First-principles data

* GaN, Si_{Ga}-V_{Ga} complex, charge 0, spin 1, about C1 symmetry, nucleus: Ga with 4 N at 1.91 to 1.99 Å, 5.15 Å from the atom with the most spin: r²SCAN on HSE06 geometries (remark: the ground state is unsure) quadrupole coupling eQVzz/h of ⁶⁹Ga -14.8 MHz, net spin on the atom (in its Voronoi cell) -0.007 electrons
* monoclinic HfO2, point defect Ir_{Hf}: DD-RSH-CAM (remark: a further charge may be stable) lowest stable charge -3 e
* a-In-Ga-O (cation ratio In:Ga = 1:5), O atom (bonded to 2 In and 1 Ga; 2.84 Å from the defect) at an O vacancy holding one H (charge +1; as H on metal; the missing O was bonded to 1 In and 3 Ga; nearest metals Ga at 2.0 Å, In at 2.3 Å, Ga at 2.4 Å, Ga at 2.9 Å and In at 3.6 Å): DFT (r2SCAN) (remark: such values missed their lab check; a learned potential made the glass) quadrupole coupling C_Q of ¹⁷O 4.88 MHz, field-gradient asymmetry η 0.50
* a shorted capacitor of polar (Pca21) ZrO2 (001) between Ta-ended TaN(111) electrodes, 8 cation planes thick, rock-salt TaN strained to fit the film, abrupt single-domain model, polarization counted from cubic fluorite: PBEsol on r²SCAN+rVV10 geometries (remark: the same calculation in HSE06 missed its lab check; an electrode reconstructed) electron barrier (interface that the polarization points away from) 0.72 eV, electron barrier (interface that the polarization points toward) 1.23 eV, hole barrier (interface that the polarization points away from) 3.14 eV, hole barrier (interface that the polarization points toward) 2.62 eV
* electron-impact ion-pair formation from gas-phase NbF4 giving NbF3⁺ and F⁻: PBE0-D3(BJ)//ωB97X-D3(BJ) (remark: not checked against measurements) thermochemical threshold energy at 0 K 10.72 eV
* interstitial hydrogen in amorphous indium zinc oxide (In:Zn = 2:1), structure 5, 168 atoms per cell: r²SCAN + transition-state theory (remark: a learned potential made the glass; the activation energy is too high, to judge by measurements) log10 of the defect's diffusivity in cm²/s (charge +1, at 100 °C) -18.6, log10 of the defect's diffusivity in cm²/s (charge +1, at 200 °C) -15.0, log10 of the defect's diffusivity in cm²/s (charge +1, at 300 °C) -12.7, log10 of the defect's diffusivity in cm²/s (charge +1, at 400 °C) -11.0
* SiCl2 adsorbed on Ni/Si-terminated NiSi(010) (axes b < a < c): rev-vdW-DF2 shortest bond from adsorbate Cl to surface Ni 2.46 Å, shortest bond from adsorbate Si to surface Si 2.33 Å, longest Cl-Si bond length within the adsorbate 2.16 Å
* CH2C(O)CHC(O)O(ads) → CH2C(CH)O(ads) + CO2(ads) on Cu(111): rev-vdW-DF2 C-C distance in the transition state (breaking bond) 2.22 Å, magnitude of the transition state's imaginary frequency (rigid slab) 276 cm-1, net Bader charge on the adsorbate in the transition state -1.25 e, zero-point correction to the forward barrier -0.08 eV
* polar o-phase (Pca21) ZrO2 (111) film with 5 layers of metal ions and vacuum on both sides, polarization along c, fluorine substituted for oxygen 2:1 on both surfaces, 2 O replaced per surface per 46 Å² cell: r²SCAN+rVV10 (remark: not checked against measurements; includes the effect of the field from its faces' net charge; it may have no barrier to the lower form; only metastable) excess stress per face along the cell's 7.17 Å edge (positive if tensile) -0.47 N/m, excess stress per face perpendicular to the cell's 7.17 Å edge (positive if tensile) 0.97 N/m, magnitude of the shear excess stress per face along the cell's 7.17 Å edge 0.53 N/m
* wurtzite ZnO (P63mc), S on O's site, neutral, 1e20 defects/cm³, averaged over directions: PBEsol (partly with r²SCAN force constants) + T-matrix and Boltzmann transport (remark: the same calculation in r2SCAN missed its lab check) lattice thermal conductivity at 300 K (free paths limited by boundaries to 20 nm) 9.29 W/(m K), lattice thermal conductivity at 300 K (free paths limited by boundaries to 100 nm) 17.3 W/(m K), lattice thermal conductivity at 300 K (free paths limited by boundaries to 1000 nm) 27.8 W/(m K)
* C/O co-substituted wurtzite-type Al0.75Sc0.25N with anion fractions x_C = 4.17% and x_O = 4.17%, relaxed lattice parameters and positions (zero stress), one Al36Sc12C2N44O2 SQS, no configurational averaging: r²SCAN+rVV10 volume per cation site 22.45 Å³, c/a ratio 1.529, mean internal parameter u 0.3967
* substitutional tungsten (W_Ga) near the interface in an amorphous Al2O3-on-InGaZnO4 stack, both layers amorphous, distance from interface 1 into the amorphous InGaZnO4: 0.5 Å: HISS (remark: one site in one model; one charge is only metastable; the glass itself may hold the carrier; includes a wider rearrangement of the stack; the same calculation in HSE06 missed its lab check) transition level above valence band of amorphous InGaZnO4 (+3/+2) 4.31 eV
* gas-phase reaction HfCpCl3 + Si(OCH3)(OSiH3)3 → Hf(OSi(OSiH3)3)Cl3 + cyclo[CH(CH3)CHCHCHCH], second reactant: a molecular model of a methoxy group; surface modeled: silica: ωB97M-V//ωB97X-D3(BJ) (remark: not checked against measurements) reaction enthalpy at 298 K -45.5 kJ/mol, Gibbs energy of reaction at 100 °C and 1 bar -34.3 kJ/mol, Gibbs energy of reaction at 200 °C and 1 bar -31.7 kJ/mol, Gibbs energy of reaction at 300 °C and 1 bar -29.2 kJ/mol, Gibbs energy of reaction at 400 °C and 1 bar -26.7 kJ/mol
* neutral B atom interacting with a neutral V atom in vacuum, lowest-energy electronic solution found, vs. two non-interacting atoms: scalar-relativistic Hartree-Fock (remark: not checked against measurements) interaction energy (1.4 Å apart) 4.500 eV, interaction energy (1.5 Å apart) 3.117 eV, interaction energy (1.6 Å apart) 1.916 eV
* gaseous SeMe(NHMe), name: methyl(methylamido)selenium: PBE0-D3(BJ)//ωB97X-D3(BJ) (remark: not checked against measurements; the ion is at best metastable) adiabatic electron affinity (the anion is in loosely held pieces) -0.03 eV, anion vertical detachment energy (the anion is in loosely held pieces) 2.12 eV
* ruthenium incorporated on the aluminum sublattice at the 35.4° asymmetric Σ27 boundary joining the (1 -4 1) and (-11 -4 5) faces of two CsCl-type RuAl grains, antisite coverage 1.77 atoms/nm², most stable arrangement identified: PBEsol + Landauer transport (remark: the same calculation in r2SCAN missed its lab check on pure metals' clean boundaries; includes any change in the boundary's own structure; without spin, though a magnetic state lies lower) specific resistance added to the clean boundary's 0.19 fΩ m²
* neutral P atom interacting with a neutral Ca atom in vacuum, spin-polarized (unrestricted), lowest state found: scalar-relativistic r²SCAN net number of unpaired spins (0.45 Å apart) 1, net number of unpaired spins (0.5 Å apart) 1, net number of unpaired spins (0.6 Å apart) 1, net number of unpaired spins (0.7 Å apart) 1, net number of unpaired spins (0.8 Å apart) 5, net number of unpaired spins (0.9 Å apart) 1
* wurtzite AlN (P63mc), Ba on Al's site: hybrid DFT (HSE06) distance from the Ba atom to its nearest neighbour, N (charge +2) 2.34 Å, displacement of the Ba atom from the lattice site (charge +2) 0.15 Å, distance from the Ba atom to its nearest neighbour, N (charge +1) 2.33 Å, displacement of the Ba atom from the lattice site (charge +1) 0.18 Å, distance from the Ba atom to its nearest neighbour, N (charge 0) 2.36 Å, displacement of the Ba atom from the lattice site (charge 0) 0.16 Å
* methylated amorphous SiO2 with 2.8 Si-CH3/nm² and 1.4 OH/nm² (model of SiOCH), reaction O-H* + SiH3(NSi2H6) → O-SiH2(NSi2H6)* + H2, 1.45 nm² periodic slab model: r²SCAN+rVV10 (remark: this method missed its lab check on barriers; one patch of a glass that a learned potential made; the slab may have a lower form) activation barrier (from the adsorbed state) 1.42 eV, transition-state energy (relative to the separated reactants) 0.89 eV
* bare Ru(0001), reaction Hf(NMe2)4 → C8H23HfN4* + H* (by C-H scission; Hf(NMe2)4 = tetrakis(dimethylamido)hafnium) at a full inhibitor layer of acetylacetone (enol) (bound by Hacac → C5H7O2* + ½ H2; 2.5 per nm²), 1.57 nm² cell: r²SCAN+rVV10 (remark: not checked against measurements; the inhibitors move aside, over an unknown barrier) transition-state energy (relative to the separated reactants) 0.07 eV, activation barrier (from the adsorbed state) 1.05 eV, shift of the transition-state energy by the inhibitor (inhibited less uninhibited surface, each at its best site) 3.64 eV, reaction energy (from the separated reactants to the adsorbed products) -0.69 eV
* Ge substituting for one Al atom at a depth of 4.7 Å in Al-terminated θ-CuAl2(001): RPBE on rescaled rev-vdW-DF2 geometries (remark: the same calculation in rev-vdW-DF2 missed its lab check on pure metals; not fully relaxed; run without spin, though it may be magnetic) substitution energy (Ge taken from solid Ge, Al returned to solid Al) 0.50 eV
* O adsorbed on clean Rh(100), coverage 7.0 nm⁻², in-plane supercell area: 1.15 nm2: r²SCAN+rVV10 (remark: its electronic state is in doubt; this method missed its lab check on level shifts) work function 5.78 eV, change in work function from the unmodified surface 0.57 eV
* gaseous (CH3)3CNH2, at 10 Pa with 100 Pa N2 as the bath gas: unimolecular rate theory on CCSD(T)//PBE0-D3(BJ) (remark: the same calculation in ωB97M-V missed its lab check on main-group rates) log10 of an upper bound on the total one-step unimolecular decomposition rate in s⁻¹ (100 °C) -27.6, log10 of an upper bound on the total one-step unimolecular decomposition rate in s⁻¹ (200 °C) -18.3, log10 of an upper bound on the total one-step unimolecular decomposition rate in s⁻¹ (300 °C) -11.8, log10 of an upper bound on the total one-step unimolecular decomposition rate in s⁻¹ (400 °C) -7.1, temperature at which an upper bound on the total one-step unimolecular decomposition rate reaches 0.01 s⁻¹ 560 °C
* fragmentation pathway [SOBr]⁺ → SO + [Br]⁺ (gas phase): ωB97M-V//ωB97X-D3(BJ) (remark: not checked against measurements) dissociation energy at 0 K 4.07 eV